Computed values

rSCAN run on HfRuPdSi2 [I-4m2], on the lattice of HfRuNiSi2 finished: density of states within about 0.2 eV of the Fermi level = 0.334 states/eV per atom
DFT-LDA run on rhombohedral Ni2PF [R-3m] finished: density of states within about 0.2 eV of the Fermi level = 0.374 states/eV per atom, mean Fermi velocity = 2.449 10⁵ m/s
GGA-PBE run on θ-dinickel silicide finished: density of states within about 0.2 eV of the Fermi level = 0.589 states/eV per atom
DFT-LDA run on trigonal SnSi4C [P3m1], ε_biax = +1.6% in the (0001) plane finished: density of states within about 0.2 eV of the Fermi level = 0.153 states/eV per atom
rev-vdW-DF2 run on hexagonal MgTiInC [P-6m2] finished: density of states within about 0.2 eV of the Fermi level = 0.313 states/eV per atom
r2SCAN meta-GGA run on tetragonal MnNi3Al2 [P4/mmm] finished: density of states within about 0.2 eV of the Fermi level = 0.493 states/eV per atom, spin polarisation near the Fermi level = -28.69 %, largest spin moment on one atom = 3.750 μB
LDA (VWN) run on monoclinic IrAl5 [C2/m] finished: density of states within about 0.2 eV of the Fermi level = 0.334 states/eV per atom
PBE+D3(BJ) run on hexagonal ReSSe [P6_3mc], at a pressure of 2 GPa (remark: doubtful: the k-mesh, or the interpolation on it, may be too coarse) finished: density of states within about 0.2 eV of the Fermi level = 0.698 states/eV per atom